With r2SCAN, we obtain for Gd_B in cubic BN (F-43m) (remark: this charge state isn't settled) a Q_Bader(Gd), q = +2 of 1.86 e.

Calculations on Gd_As in monoclinic As2Se3 (C2/m) (on the 4i site with 6 Se neighbours at a mean 2.68 Å) with r2SCAN+rVV10 yield a Q_Bader(Gd), q = 0 of 1.81 e.